Computed values

[r²SCAN on HSE06 geometries] diamond (carbon), substitutional Os dopant (OsC), charge -1, spin 1/2, about C3v symmetry, nucleus: Os with 12 C at 1.82 to 2.59 Å, part of the defect and with the most spin (remark: transition-metal guests' couplings missed their lab check; the orbital term is left out, and may be large; the isotropic part lacks core polarization; in a test radical the isotropic part was over 25% off the all-electron value): Os-189 anisotropic HFCC b (A∥ = a + 2b) = 139 MHz